Simulation summary

## ordered AlP0.75Sb0.25 [Amm2]
PBE results
heat of formation: -0.45 eV atom⁻¹

## Ta-Mo-Co compound Ta2MoCo9 [R3m], +1.6% biaxial strain in the (0001) plane, other dimensions held
PBEsol results
density of electronic states g(E) within roughly 0.4 eV on either side of the Fermi level: 1.032 states/eV per atom
average of the two in-plane principal stresses (tension taken as positive): 9.839 GPa

## rock-salt PbTe [Fm-3m], +1.2% uniaxial strain along [001]
PBE+SOC results
computed energy gap: 0.19 eV
expt.: unstrained PbTe (Fm-3m): band gap 0.32 eV (298 K)

## Rb2K2Co3O6 (rubidium potassium cobalt oxide) [C2/m]
PBE+U results
maximum local spin moment: 1.740 Bohr magnetons